Simulation summary

| crystal | space group | system | method | remark | isotropic ²⁰⁹Bi hyperfine coupling a [MHz] | axial ²⁰⁹Bi hyperfine coupling b (A∥ = a + 2b) [MHz] |
|---|---|---|---|---|---|---|
| diamond-cubic Ge | Fd-3m | Bi on Ge's site next to C on Ge's site, at the measured lattice, charge 0, spin 1/2, about C3v symmetry, nucleus: Bi with 1 C at 2.56 Å and 3 Ge at 2.71 to 2.72 Å, part of the defect, 2.56 Å from the atom with the most spin | r²SCAN on HSE06 geometries | the isotropic part lacks core polarization | 7402 | -13.0 |
| bixbyite In2O3 | - | Bi_In defect, charge +1, spin 1/2, on the In site with 6 O at a mean 2.19 Å, about C2 symmetry, nucleus: Bi with 6 O at 2.17 to 2.25 Å, part of the defect and with the most spin | r²SCAN on HSE06 geometries | the isotropic part lacks core polarization | 24702 | 8.84 |